Within DFT-PBE, tetragonal copper mercury iodide (uniaxial strain ε = -2.4% along [110]) is found to have an a-axis length of 6.079 angstrom, a length of lattice vector c of 13.09 angstrom, a D_calc of 5.736 g/cm3, a ⟨dNN⟩ of 2.664 angstrom, a shortest Cu–neighbor distance in the first coordination shell of 2.625 angstrom and a longest Cu bond length in the first coordination shell of 2.631 angstrom. Experiment gives unstrained Cu2HgI4 (tetragonal (red), I-42m) a density of 6.116 g/cm³. Experiment gives unstrained Cu2HgI4 (β, I-42m) a = 6.078, c = 12.254 Å.
orthorhombic RuZrPbSrO6 (#47) (constrained to the BaSrZrRuO6 lattice) was studied in DFT-r2SCAN (remark: doubtful), where its magnetization M equals 0.20 μB per atom.
Within DFT-PBE, tetragonal AlZn2LaAs (#129) is found to have an average DOS within approximately ±0.2 eV of the Fermi level of 0.327 states/eV per atom.
TiW2 (Fmmm) was studied in DFT-r2SCAN, where its average volume per atom equals 15.8 Å3/atom.
trigonal GaBPAs (#156) was studied in DFT (LDA), where its average volume per atom equals 16.4 Å3/atom.
Within DFT-PBEsol, tetragonal lithium calcium silicate (Li2CaSiO4) (#121) (at a pressure of 7.5 GPa) (remark: doubtful) is found to have a hole effective mass (harmonic mean over directions) of 1.873 m_e.
Within DFT (LDA), BiSbSeTe2 (P2/m) (remark: doubtful: it includes the strain energy of another functional's geometry) is found to have a relative energy E_rel (reference: P21/m ordering) of 0.370 meV/atom.
Within PBE+D3(BJ), orthorhombic AlB3N4 (#44) (at a pressure of 2 GPa) (remark: doubtful) is found to have a hole effective mass (harmonic mean over directions) of 1.127 m_e.
Within HSE06@PBE, monoclinic HgCdS2 (#8) is found to have a theoretical bandgap energy of 1.18 eV.
Within DFT-PBEsol, wurtzite cadmium telluride (#186) (relaxed from Cmc2_1) is found to have a bulk modulus K of 42 GPa. When CdTe (F-43m) is measured, the bulk modulus is 42.1 GPa.
tetragonal ErS2 (#129) was studied in DFT-r2SCAN (remark: doubtful), where its average DOS within approximately ±0.2 eV of the Fermi level equals 0.490 states/eV per atom and its spin polarisation near the Fermi level equals -76.07 %.
antifluorite dipotassium oxide (uniaxial strain ε = -1.6% along [111]) was studied in DFT (LDA), where its lowest ω_opt(Γ) (< 0 if imaginary) equals 164.7 1/cm.